Task: estimate the hybrid DFT (HSE06) result for the point defect F_{i} in 3C-SiC (q = +1) (remark: from a small supercell, whose images affect the defect strongly; rough, as an atom is too loosely held to be harmonic).
Answer: bond-stretching force constant k between F and its nearest C neighbor 12.2 eV/Å², bond-stretching force constant k between F and its nearest Si neighbor 17.9 eV/Å², radial F–C force constant k_r (2nd closest neighbouring C atom) 7.2 eV/Å² and radial force constant k_r between F and each of the 2nd to 3rd closest neighbouring Si atoms 3.4 eV/Å²

Q: What does DFT (r2SCAN) give for the point defect F_{i} in C (space group Fd-3m) (charge state q = 0, spin S = 1/2) (remark: rough, as an atom is too loosely held to be harmonic)?
A: The bond-stretching force constant k between F and its nearest C neighbor is 35.7 eV/Å², the radial F–C force constant k_r (2nd closest neighbouring C atom) is 9.3 eV/Å², the F–C stretching force constant for the 3rd nearest C atom is 13.1 eV/Å² and the k_stretch(F–C) for the 4th–5th nearest C is 13.6 eV/Å².